crystal; space group; method; shear modulus [GPa]; E-modulus [GPa]
GaTiOF5; P1; r²SCAN; 45; 89
TaV2C; Cmcm; r²SCAN; 164; 410
Sc2BiSe; P-6m2; r²SCAN; 43; 107
Zr3GeN; Cmcm; r²SCAN; 98; 245
Ni5Zn2Sn; Cmmm; r²SCAN; 67; 178
AgHgAsO4; Fdd2; r2SCAN+rVV10; 13; 37
TiNb4Se2S2; C2/m; r²SCAN; 60; 156
HoFeCo; Imma; r²SCAN; 50; 129
Sr5NbN5; Pbcm; r²SCAN; 37; 96
Pd2AgAu; R3m; r²SCAN; 44; 122
Cs3Bi7Se12; Cm; r2SCAN+rVV10; 18; 45
Pd4Ge; P-1; r²SCAN; 36; 101
HfNi2Si3; I4/mmm; r²SCAN; 59; 154
barium borophosphate; P3_221; r2SCAN+rVV10; 48; 124
LaBi; Fm-3m; r²SCAN; 30; 76
ScCu6Si2; P-3m1; r²SCAN; 47; 126